When a Sr-on-Ba substitution (10-fold site) in Ba2CdS3 [Pnma] (1-in-16 replacement) is calculated with r2SCAN, the substitution energy is 0.27 eV.
When Sc substituting for Pb in K2PbO3 [Cmc21] (1 in 6) is calculated with vdW-DF-cx (remark: doubtful: it includes the strain energy of another functional's geometry), the substitution energy is -5.14 eV.
When a Ge-on-Bi substitution (12-fold site) in In5Sn2Bi5 [C2/m] (1-in-15 replacement) is calculated with HSE06, the substitution energy is 0.68 eV.
We ran PET-OMAD-S (machine-learned potential) on a Se-on-Te substitution (next to 3 Cd and 1 Zn) in Cd5ZnTe6 [I222] (1-in-12 replacement) and found that its substitution energy is -0.30 eV.
We ran optPBE-vdW on a Pt-on-Pd substitution (next to 8 Pd and 4 Ta) in TaPd6Bi [P4/mmm] (1-in-24 replacement) (remark: doubtful: it includes the strain energy of another functional's geometry) and found that its substitution energy is -0.30 eV.
When a P-on-Se substitution (site 3 of 4) in a sheet of PtSSe (1-in-12 replacement) is calculated with PBEsol, the substitution energy is 0.98 eV.
When a C-on-B substitution in W2NiB2 [Immm] (1-in-14 replacement) is calculated with HSE06 (remark: doubtful: it includes the strain energy of another functional's geometry), the substitution energy is 2.31 eV.
When a Li-on-Mg substitution in MgGd3O [R-3m] (1-in-6 replacement) is calculated with PBEsol, the substitution energy is 0.76 eV.
We ran r2SCAN on a Fe-on-Pt substitution (site 2 of 2) in Hf2Pt2Se3Te5 [P1] (1-in-4 replacement) (remark: doubtful: it includes the strain energy of another functional's geometry) and found that its substitution energy is 1.18 eV.
When a Ti-on-Sn substitution in chalcopyrite ZnSnAs2 [I-42d] (1-in-8 replacement) is calculated with r2SCAN, the substitution energy is -0.46 eV.
When a Be-on-Ge substitution in A15-type V3Ge (1-in-8 replacement) is calculated with r2SCAN+SOC (remark: doubtful: it includes the strain energy of another functional's geometry), the substitution energy is 1.81 eV.
We ran PBEsol on an Ag-on-In substitution in D019 Ni3In (1-in-6 replacement) and found that its substitution energy is 1.45 eV.
When Ge substituting for Bi in BiInO3 [R3c] (1 in 8) is calculated with r2SCAN, the substitution energy is 1.07 eV.
We ran SOGGA on Mo substituting for Nb (site 1 of 3) in Nb3WSi2C6 [P3m1] (1 in 9) (remark: doubtful: it includes the strain energy of another functional's geometry) and found that its substitution energy is 0.71 eV.
We ran MACE-MPA-0 (machine-learned potential) on a Ge-on-Ga substitution (site 2 of 2) in In3Ga2As4Sb [R3m] (1-in-8 replacement) and found that its substitution energy is 1.00 eV.
We ran PBEsol on a Sb-on-Se substitution (site 2 of 2) in Pb2SeTe [P2/m] (1-in-6 replacement) and found that its substitution energy is 1.57 eV.